Simulation summary

We ran DFT (r2SCAN) on Pt<sub>Si</sub> in 4H-SiC (4H polytype, charge +2, on the Si site with 4 C at 1.89 to 1.90 Å, atom: Pt with 4 C at 2.00 to 2.03 Å, part of the defect) and found that its Bader charge of Pt (ground state) is 0.41 e.

We ran HSE06 on r2SCAN geometries on an O atom (bonded to 3 Ga; 3.15 Å from the defect) at an O vacancy with one H 2.6 Å away (charge -1; as H on metal; the missing O was bonded to 4 Ga; the metals nearest to the vacant site are Ga at 1.5 Å, Ga at 1.8 Å, Ga at 2.3 Å, Ga at 2.3 Å and Ga at 3.3 Å) in non-crystalline Ga<sub>2</sub>O<sub>3</sub> (remark: such values missed their lab check; a learned potential made the glass; metals trap two of the electrons) and found that its quadrupole coupling C_Q of ¹⁷O is 4.57 MHz.

We ran RPBE//rev-vdW-DF2 on the reaction Ru(cyclo[CCHCHCHCH])(Cp)* → Ru(Cp)* + cyclo[CCHCHCHCH]* on Al/Ru-terminated RuAl(110) (remark: this method puts whole depositions too far uphill; an adsorbate's ring lies on the surface, and has nearly left its metal) and found that its reaction energy (each species adsorbed separately) is -0.16 eV.

When an O atom (bonded to C; one of 3 alike) of intact adsorbed Co(CO)3(NO) on Ir(111) (clean surface) (coverage = 0.98/nm2) is calculated with r2SCAN+rVV10 (remark: at best metastable, as a reacted form is lower), the bond length O-C is 1.17 Å and the height above the adsorbate-free surface's top heavy atom is 3.0 Å.